With r2SCAN on r2SCAN+rVV10 geometries, we obtain for a free-standing (101) film of 6 cation layers cut from polar orthorhombic (Pmn21) HfO2 (indexed on a 3.4 × 5.1 × 3.8 Å cell, with 1 × (F⁻ added on the positive face and O replaced by F on the negative face) per 26 Å² cell) (remark: not checked against measurements; includes the effect of the field from its faces' net charge; it may have no barrier to the lower form; rough, as the bare film leaves this phase; only metastable) a formation energy per surface charge pair from the bare film and HF, with H2O as byproduct (negative values are favorable) of -0.274 eV.